Calculated properties

H-covered Si0.5Ge0.5(100)(2×1) (two H per dimer, one on each atom), recoil ejection of SiH from the surface, kick 50° from the outward normal at a random open azimuth to the group SiH as a whole, which has 3 Si-Ge bonds to the surface and whose Si lies 1.47 Å below the highest atom, 1.22 nm² cell at 0 K, one trajectory after a recoil of 8.626 eV
functional: r2SCAN molecular dynamics
polar emission angle of SiH2 on clearing the surface: 63 °
tangential translational energy of the SiH2 fragment as it breaks free of the surface: 1.09 eV
KE_rot + KE_vib of SiH2 as it clears the surface: 0.44 eV
lattice kinetic energy as the departing SiH2 clears the slab: 0.45 eV
maximum atomic displacement in the slab as the SiH2 clears the surface: 0.57 Å